{"formula": "In2O3 (Ia-3) doped on In sites at an atomic ratio W/(W + In) = 6.25% (1.9×10²¹ cm⁻³)", "case": "periodic array of neutral dopants, site beside 6 O, at the undoped r2SCAN lattice, site symmetry 2, no spin-orbit coupling", "xc": "HSE06 on r2SCAN geometries", "remark": "not checked against measurements; another form is close in energy, and other methods may prefer it", "mean energy of the lowest majority-spin W d level in the conduction band (above the valence band edge) [eV]": 2.93, "bottom of the lowest majority-spin W d level in the conduction band (above the valence band edge) [eV]": 2.87, "top of the lowest majority-spin W d level in the conduction band (above the valence band edge) [eV]": 2.99, "filling of the lowest majority-spin W d level in the conduction band [%]": 100, "share on W of the lowest majority-spin W d level in the conduction band [%]": 72}
{"formula": "SiClOCH(CH2N(CH3)2)(CH3)* → SiCl* + dmap* on the Ni/Si-terminated NiSi(111) surface", "case": "dmap: 1-dimethylamino-2-propoxide", "xc": "harmonic transition-state theory on rev-vdW-DF2", "remark": "this method missed its lab check on barriers; the saddle has no imaginary mode on a rigid slab; the barrier may be too low, as DFT didn't follow the whole path", "log10 of the forward rate constant in s⁻¹ (200 °C)": 10.2, "log10 of the forward rate constant in s⁻¹ (300 °C)": 10.6, "log10 of the forward rate constant in s⁻¹ (400 °C)": 10.9, "log10 of the backward rate constant in s⁻¹ (300 °C, per site at unit coverages)": 5.6}